First-principles data

RPBE on r²SCAN+rVV10 geometries run on Re adatom on a free-standing 1H-MoS2 monolayer containing a single top-layer S vacancy (remark: the same calculation in r2SCAN+rVV10 missed its lab check; a lower state that displaces an atom of the sheet isn't counted) finished: energy of the lowest-energy site referenced to the adatom on the pristine sheet = -2.63 eV
rev-vdW-DF2 on r²SCAN+rVV10 geometries run on one Re atom adsorbed on free-standing monolayer graphene with a pentagon-heptagon grain boundary of tilt angle 21.8° (remark: the same calculation in r2SCAN+rVV10 missed its lab check) finished: energy of the lowest-energy site referenced to the adatom on the pristine sheet = -0.33 eV, energy at the top of the pass-through path measured from the adatom state on the pristine monolayer = 1.81 eV
RPBE on r²SCAN+rVV10 geometries run on isolated Re atom on suspended single-layer h-BN with a V_B defect whose 3 nearest-neighbour atoms are replaced by O (remark: the same calculation in r2SCAN+rVV10 missed its lab check) finished: energy of the lowest-energy site referenced to the adatom on the pristine sheet = -0.10 eV